formula  symmetry  case  method  result
Co2Pt  -  (110) film, about 7 Å thick ({100} on the underlying cubic axes), with Rh for the outermost Co  PBEsol+SOC  magnetization M 0.84 μ_B/atom
rhombohedral Bi  -  Ag at a substitutional site, sublattice concentration 1/32  r²SCAN  density of states N(E) averaged over approximately E_F ± 0.4 eV 0.273 states/eV per atom
Mg2Y3In  P-3m1  (11-20) surface, 10.6 Å film  r²SCAN  density of states N(E) averaged over approximately E_F ± 0.2 eV 1.079 states/eV per atom
Li2BeGe  F-43m, no. 216  -  r²SCAN  calculated energy gap 0.53 eV